DFT results

We ran rev-vdW-DF2 on Ru(cyclo[C(CH(CH3)2)CHCHC(CH2)CHCH])(chd) adsorbed on Ru(0001) (chd: 1,3-cyclohexadiene) and found that its shortest bond from adsorbate Ru to surface Ru is 2.31 Å, its shortest bond from adsorbate C to surface Ru is 2.13 Å, its shortest bond from adsorbate H to surface Ru is 1.99 Å, its longest Ru-C bond length within the adsorbate is 2.30 Å and its longest C-C bond length within the adsorbate is 1.54 Å.